{"formula": "Ca₃Pt₇Zn₂", "sg": "No. 12", "case": "Cd substituting for Zn, 1/6 substitution", "xc": "r2SCAN+D3(BJ)-ATM", "ΔE_sub [eV]": 0.84}
{"formula": "Hf₄GaC₃", "sg": "No. 194", "case": "N substituting for C (site 2 of 2), 1/18 substitution", "xc": "r²SCAN", "remark": "doubtful", "ΔE_sub [eV]": -1.74}